First-principles data

Task: estimate the SevenNet-l3i5 (machine-learned potential) result for Na3As-type Na3Sb (remark: without LO-TO splitting).
Answer: highest-frequency Γ mode without LO–TO splitting 181 cm⁻¹